Calculated properties

Compound  Space group  System  Theory  Result
BaOs2P2  I4/mmm  (001) surface, ending in half a plane of Ba over P  r2SCAN  outward shift δz of outer Ba atoms with respect to mid-slab -0.36 Å
tetragonal Sr3BN3  P4/mmm, #123  Be atom occupying a B lattice site (BeB)  r2SCAN with HSE06 band edges  acceptor ionization energy (0/-) 0.03 eV; (0/-) defect level below the bottom of the conduction band 1.30 eV
monoclinic CaCuP4O12 (11-1)  C2/c, #15  terminated by O (out of PO), with half a plane of P, 3 O, P (out of PO) and O beneath  r2SCAN  offset of occupied surface levels above the VB edge 0.36 eV; mean in-plane tensile surface stress 0.6 N/m
orthorhombic copper cadmium germanium selenide  -  In atom occupying a Cd lattice site (InCd), Δμ at the growth limit of lowest defect ΔHf  r2SCAN with HSE06 band edges  E_form (EF at midgap) 0.31 eV